Simulation summary

* Cu3Ag (P4/mmm, #123), (110) surface plane, 3.8-Å-thick slab: DFT-HSE06 calculated band-gap energy 0.00 eV
* SnPtY (P-62m, #189), (10-10) surface plane, 6.4-Å-thick slab: DFT-r2SCAN surface energy γ 1.37 J m⁻²
* Ga2InPt3La3 (Amm2, #38): BEEF-vdW calculated band-gap energy 0.00 eV
* CuPdHf (I4mm, #107): DFT-r2SCAN density of states within about 0.2 eV of the Fermi energy 0.358 states/eV per atom, mean magnitude of the group velocity on the Fermi surface 5.356 10⁵ m/s
* SrCuScN (P4/nmm): DFT-r2SCAN density of states within about 0.4 eV of the Fermi energy 0.346 states/eV per atom
* Rb2TeBr6 (I4/m, #87), (101) surface plane, 6.2-Å-thick slab: MACE-MPA-0+D3(BJ) (machine-learned potential) surface energy γ 0.16 J m⁻²
* Ca2LaCu4Ga2 (C2/m): HSE12 density of states within about 0.2 eV of the Fermi energy 0.394 states/eV per atom
* In2Ga6As7Sb (Cm, #8): DFT-HSE06 mass density 5.389 g/cm3, average nearest-neighbour interatomic distance 2.494 angstrom, a-axis lattice constant 13.55 angstrom, b-axis length 8.243 angstrom, c 7.143 angstrom, lattice angle β of the conventional cell 90.11 degrees
* V4SnC2Se (P-6m2): rev-vdW-DF2 density of states within about 0.2 eV of the Fermi energy 0.706 states/eV per atom
* B5PAs3Sb (R3m, #160), (11-20) surface plane, 5.1-Å-thick slab: r2SCAN+D3(BJ)-ATM calculated band-gap energy 0.00 eV
* SiTe (P-3m1), sheet, 4 layers: rVV10 (remark: doubtful) energy of cleavage 0.39 J m⁻²
* ZnCd6S4Se3 (R3m, #160), neutral Se monovacancy (site 3 of 3), 42-atom supercell, elemental reference states: vdW-DF3-opt2 (remark: doubtful: it includes the strain energy of another functional's geometry) defect formation enthalpy ΔH_f 2.24 eV